Calculated properties

transition-state theory on rev-vdW-DF2//r²SCAN+rVV10 predicts that the reaction Ge2H6(g) → GeH3* + GeH3* (dissociative adsorption) at the two atoms of one dimer (bare Si and bare Si) on H-terminated Si0.75Ge0.25(001)-(2×1) apart from the reaction site (2.41 nm² cell) (remark: r2SCAN+rVV10 missed its lab check on barriers; a lower path may exist; a structure isn't fully relaxed; one random arrangement of the alloy) has a common logarithm of the barrier-crossing frequency per free site, in s⁻¹, from the gas at 1 Torr and 400 °C of -0.3, a common logarithm of the barrier-crossing frequency per free site, in s⁻¹, from the gas at 1 Torr and 600 °C of 0.4, a common logarithm of the barrier-crossing frequency per free site, in s⁻¹, from the gas at 1 Torr and 800 °C of 0.9, a common logarithm of the barrier-crossing frequency per free site, in s⁻¹, from the gas at 1 Torr and 1000 °C of 1.2, a log10 k (s⁻¹) for barrier crossing from the adsorbed state, 400 °C of 7.3 and a log10 k (s⁻¹) for barrier crossing from the adsorbed state, 600 °C of 8.7.
ωB97X-D3(BJ) predicts that the gas-phase oxidative addition MoI4 + CH4 → MoH(CH3)I4 has a Hirshfeld partial charge on the Mo atom of the first reactant of 0.34 e, a r(C-H) for the reacting bond of reactant 2 of 1.10 Å, a C-H Mayer BO (reacting bond, reactant 2) of 1.00 and a Hirshfeld charge on C in the second reactant of -0.17 e.
DFT (r2SCAN) gives O at an interstitial site in w-AlN (net spin 0 μB at charge 0 and 1 μB at charge -1) (remark: one charge is never the lowest (negative U); such energies were too low in their lab check) a vertical photoionization energy for electron emission from charge state -1 of 4.08 eV and an E_em for hole capture at q = -1 (vertical, if radiative) of 0.82 eV.
HSE06 at r²SCAN's lattice gives Zr on the La site neighboring H at an interstitial site in A-type La2O3 (charge 0, C1 but nearly Cs symmetry) (remark: the structure may be metastable in r2SCAN) a mean H–La distance over 2 neighbors of the defect H atom in a 70-site cell with one k-point of 2.485 Å.
hybrid DFT (HSE06) gives O interstitial near the amorphous Al2O3/amorphous In3GaZn2O8 interface (5.6 Å into the amorphous Al2O3 from interface 1, bonded to 1 Al + 1 O at charge 0, bonded to 3 Al at charge -2, Fermi level at the VBM of amorphous In3GaZn2O8, against O2 molecules) (remark: one site in one model; the defect moves or rebonds away from this site; its depth differs with its charge; not checked against measurements) an E^f (q = -1) of 3.24 eV.
ωB97M-V//ωB97X-D3(BJ) predicts that the gas-phase dissociation Y(iPr)Cl2 → Y(iPr)Cl + Cl (remark: not checked against measurements) has a bond dissociation energy D_0 of 5.45 eV.
DFT (PBEsol) predicts that a single W adatom on Pt(111) under 3% of biaxial tension (remark: the same calculation in r2SCAN+rVV10 missed its lab check on metal adatoms; the adatom is metastable, as it's lower once it enters or rearranges the surface) has an E_b of the adatom relative to the free atom (negative = bound) of -7.793 eV.
TASK predicts that a single nitrogen vacancy near the interface of fully strained Al0.5Ga0.5N on (0001)-oriented GaN (0.9 Å into the GaN from interface 2, the N face, (000-1), of GaN against Al0.5Ga0.5N, at a site bonded to 1 Al + 3 Ga) (remark: one site in one model; the same calculation in HSE06 missed its lab check) has an effective U for charge state +2 of -0.28 eV, an effective U for charge state +1 of 2.89 eV and an effective U for charge state 0 of 0.17 eV.